compound	space group	functional	result
Sc4Au5In	P4/mmm, no. 123	DFT (r2SCAN)	volume per atom 19.5 Å^3/atom
C13H9F2NO	P-1	r2SCAN+rVV10	a-axis electron effective mass 4.2 m_0; effective mass of electrons at an angle of 2° to the crystallographic b axis 27 m_0